MACE-MPA-0 (machine-learned potential) gives NiTaSi (space group Pnma, #62) a volume per atom of 13.4 Å³/atom.
r²SCAN predicts that Pd substituting for Co in CoPt3 (space group Pm-3m) (1 in 8) has a N(E) within ~0.4 eV of EF of 0.842 states/eV per atom, a spin polarisation of the electronic states near the Fermi level of -15.08 % and a largest local spin magnetic moment μ_spin of 2.310 μ_B.